Simulation summary

| compound | system | method | remark | result |
|---|---|---|---|---|
| CH3C(CH2)OH adsorbed on Ir(111) | - | RPBE//rev-vdW-DF2 | the same calculation in rev-vdW-DF2 missed its lab check | energy of adsorption (negative = exothermic) -0.30 eV; reaction energy to form it from the gases CH4, H2O and H2 3.42 eV |
| polar orthorhombic (Pca21) HfO2 with Pb on 6.25% of the cation sites and compensating vacancies on 3.12% of the O sites | 0 GPa, Hf30Pb2O62 quasirandom supercell, single configuration | PBEsol | not checked against measurements | mean optical dielectric constant 5.30 |
| reaction Ti(N(CH3)2)Cl2* → Ti(N(CH3)2)Cl* + Cl* on Al-terminated γ-TiAl(110) | - | harmonic transition-state theory on RPBE//rev-vdW-DF2 | may include the slab's own magnetism | log10 k_fwd (s⁻¹) at 200 °C 9.0; log10 k_fwd (s⁻¹) at 300 °C 9.7; log10 k_fwd (s⁻¹) at 400 °C 10.2; log₁₀(k_−1/s⁻¹), reverse step, per site with θ = 1 for each reacting adsorbate, T = 300 °C 11.3 |
| unsupported 8-cation-layer (101) slab cleaved from ferroelectric o-ZrO2 (Pca21) | polarization axis c, -3% applied biaxial strain, 1 OH⁻ bound to the positively poled surface and as many H⁺ to the negatively poled one per 35 Å² cell | r2SCAN+rVV10 | not checked against measurements | percent change in the distance between cation planes 7 and 8 with respect to the bulk (counting from the positively polarized surface) -8.5 % |
| clean Si(001)-(2×1) surface | reaction H2O(g) → OH* + H* (dissociative adsorption; OH goes to the Si atom and H to the Ge atom) at neighbouring atoms of two dimers in one row (bare Si and bare Ge), surface supercell of 2.36 nm² | HSE06-D3(BJ)//r2SCAN+rVV10 | r2SCAN+rVV10 missed its lab check on barriers; the adsorbed state is at another site; the path was followed in a higher electronic state | energy barrier measured from the adsorbed state 0.63 eV |
| yttrium substituted for hafnium at the head-to-tail 90° domain wall on the (011) plane of HfO2 (space group Pca2_1) | (a,c,b) twin with b↔c, q = -1 defect at (0.5, 0.5, 0) in nonpolar parent cell coordinates, DW area 74 Å² per defect | HSE06 on r2SCAN+rVV10 geometries | not checked against measurements; the periodic cell distorts the wall's potential step; uncorrected for its images' field, which can attract the wall | absolute difference in defect energy between the two domains 0.025 eV |
| gas-phase abstraction Al(CH3CH(CH3)O)(CH3)2 + OH → Al(CH3CH(CH2)O)(CH3)2 + H2O | - | transition-state theory with Eckart tunneling on r2SCAN-D4//ωB97X-D3(BJ) | in ωB97M-V at 300 °C it's limited by collisions, so only an upper bound; overstated, as the saddle lies below the reactants; the pair may be trapped as a complex | log10 k at 100 °C (high-pressure limit, k in cm³ molecule⁻¹ s⁻¹) -9.2; log10 k at 200 °C (high-pressure limit, k in cm³ molecule⁻¹ s⁻¹) -9.2; log10 k at 300 °C (high-pressure limit, k in cm³ molecule⁻¹ s⁻¹) -9.1; log10 k at 400 °C (high-pressure limit, k in cm³ molecule⁻¹ s⁻¹) -9.1 |
| amorphous In-Ga-O with In:Ga = 1:1 | Ga atom (with a share of the trapped electrons; neighbours O at 1.89, 1.90 and 1.92 Å; nearest metal Ga at 2.50 Å; 1.72 Å from the defect) at an O vacancy (charge 0; the missing O was bonded to 3 Ga; nearest metals Ga at 1.5 Å, Ga at 1.7 Å, Ga at 2.5 Å, In at 3.0 Å and Ga at 3.3 Å) | r2SCAN | not checked against measurements; a learned potential made the glass; with the core hole its sign may differ | initial-state ΔBE(Ga 1s) vs. the Ga mean in the defect-free film 0.08 eV; initial-state chemical shift of the Ga 1s XPS binding energy from the same atom's defect-free value 0.14 eV |
| amorphous HfO2 with 6.7 F per nm² | reaction aniline → NHPh* + H* (by N-H scission), 1.19 nm² cell, gas at 10 Pa | transition-state theory on optB88-vdW//r2SCAN+rVV10 | r2SCAN+rVV10 missed its lab check on sticking probabilities; includes a rearrangement of the surface; one patch of a glass that a learned potential made; the slab has a lower form; with estimated vibrations | Arrhenius activation energy at 250 °C, relative to the adsorbed state 1.22 eV; log k (base 10, k in s⁻¹) for the surface reaction from the adsorbed state at 250 °C 0.8; log10 of the one-way (forward) rate per site in s⁻¹ at 250 °C, with no reverse reaction 0.5 |
| hydroxylated α-cristobalite SiO2(101) (4.9 OH/nm², single silanols) | etch step (*O)3Zr(OH) + HCl(g) → (*O)3ZrCl + H2O(g) (HCl replacing OH; Zr in place of the reacting Si atom), in-plane cell area of 1.63 nm² | r2SCAN+rVV10 | - | slab valence band maximum (VBM) including surface states, relative to vacuum, before reaction -8.20 eV; slab conduction band minimum (CBM) including surface states, relative to vacuum, before reaction -1.87 eV; E_HOMO − E_vac of the slab (after the step, any gaseous product desorbed) -8.27 eV; lowest unoccupied orbital energy ε_LUMO of the slab relative to E_vac (post-step, any volatile product removed) -2.16 eV |
| the gas-phase dissociation SnH2Et → SnHEt + H | - | ωB97M-V//ωB97X-D3(BJ) | not checked against measurements | bond dissociation energy (BDE) at 0 K 2.03 eV |
| unsupported 6-cation-layer (001) slab cleaved from ferroelectric o-Hf0.5Zr0.5O2 (Pca21) | polar axis c, Hf and Zr in alternate planes, 1×2 cell, with 2 × (OH⁻ added on the positive face and H⁺ added on the negative face), doped with 1 La for Hf and 1 interstitial H per 53 Å² cell, dopants in the middle layers | one-shot HSE06 on r2SCAN+rVV10 orbitals and geometries | not checked against measurements; includes a lasting rearrangement of the host | E_sol (from H2O and hexagonal La2O3, releasing m-HfO2) 0.135 eV per La |
| bare Si(001)-2×1 | band of the torsion of SiH2 bonded to Si (mixed with the motion of the slab's own bonds; the lower in wavenumber of 2 such; one mode per cell) at the reacting site after the step Si2H6(g) → Si2H5* + H* (at the two atoms of one dimer (bare Si and bare Ge)), simulation cell of 2.4 nm² | PBEsol | not checked against measurements; the product may have lower forms; less sure, as it couples to atoms that were held | IR intensity per cell with the field normal to the surface 0.1 km/mol |
| SiF2CH3 adsorbed on Ru/Si-terminated CsCl-type RuSi(110) | - | r2SCAN+rVV10//rev-vdW-DF2 | the same calculation in rev-vdW-DF2 missed its lab check | E_f (vs. CH4(g), SiH4(g), HF(g), H2(g)) -3.58 eV |
| elementary step CH3NH2* → CH3* + NH2* on θ-CuAl2(001) with Al termination | - | harmonic transition-state theory on optB88-vdW//rev-vdW-DF2 | the same calculation in rev-vdW-DF2 missed its lab check on barriers | log10 k_fwd (s⁻¹) at 200 °C -5.7; log10 k_fwd (s⁻¹) at 300 °C -2.3; log10 k_fwd (s⁻¹) at 400 °C 0.0; log₁₀(k_−1/s⁻¹), reverse step, per site with θ = 1 for each reacting adsorbate, T = 300 °C -13.2; log₁₀ of the surface reaction probability per collision from the gas phase at 300 °C -9.6 |
| a parallel bilayer of WS2 on MoS2 in AbA BcB stacking | sites lettered from the bottom, anions in capitals, strained to a common lattice, in an applied vertical field D/ε0, positive upward, atoms held fixed, steps are vacuum above minus below, without the applied field's own drop | LDA | not checked against measurements | potential step at an applied field of 2 V/nm 2029.3 mV |